First-principles data

formula & symmetry & system & theory & remark & result & expt. \\
\hline
NiPt5Cu4Ga2 & C2/m & - & r2SCAN & - & volume 13 Å³/atom & - \\
Hf$_{2}$Pt$_{2}$GeSn & R3m & - & r2SCAN+D3(BJ)-ATM & - & mean electron effective mass 0.86 m_e & - \\
TiTa$_{2}$V$_{3}$N$_{6}$ & P3m1 & - & r2SCAN+D3(BJ) & - & volume 9 Å³/atom & - \\
ferroelectric LiNbO3 & R3c & -0.5% biaxial strain in the (11-20) plane & GW (G0W0 from HSE06) & - & calculated smallest direct gap 5.704 eV & unstrained LiNbO3 (R3c): smallest direct gap = 3.8 eV (single crystal, optical absorption) \\
Nb$_{3}$Pd & Pm$\bar{3}$n & - & r2SCAN & doubtful & electron-phonon coupling constant λ 1.785; electrons' mean free path at 300 K 1.013 nm & - \\
ordered Si$_{2.5}$Ge$_{1.5}$C & R3m & at 2 GPa & PBEsol & - & lowest optical phonon at the zone centre (negative if imaginary) 58.09 cm⁻¹ & - \\
K$_{2}$Na$_{2}$OSe & P4mm & - & HSE06 & - & volume 23 Å³/atom & - \\
NbMo$_{3}$Se$_{2}$Te$_{6}$ & P3m1 & - & rVV10 & - & lowest optical phonon at the zone centre (negative if imaginary) 13.86 cm⁻¹ & - \\
YRhPb & P4/nmm & - & HSE03 & - & volume 23 Å³/atom & - \\
V6RhGa & Pm-3 & - & HISS & - & calculated band gap 0.0 eV & - \\
LiYTe2 & P4/mmm & - & PBEsol & without LO-TO splitting & highest zone-center phonon frequency 205 cm-1 & - \\
VMoP$_{2}$ & Imm2 & - & PBEsol+DMFT & - & largest lasting moment of a d shell in the paramagnet 0.192 μB; largest instantaneous moment of a d shell 1.831 μB; mass enhancement of the quasiparticles 1.184 & - \\
Ba$_{2}$TlTaO$_{6}$ & Fm$\bar{3}$m & -1.6% uniaxial strain along [001] & r2SCAN & - & volume 15 Å³/atom & - \\
La$_{2}$CuSi & Pmm2 & - & rev-vdW-DF2 & doubtful: it includes the strain energy of another functional's geometry & formation energy -0.3 eV/atom & - \\
Cd3Cu3S2Se4 & P-3m1 & - & vdW-DF-cx & - & calculated band gap 0.0 eV & - \\
AlFBrI & R3m & - & RPA@r2SCAN & - & formation energy -1.4 eV/atom & - \\